Computed values

[BLYP+SOC] Fr2BaCl4 (I4/mmm): softest optical mode frequency at q = 0 (negative if unstable) = -28.05 cm⁻¹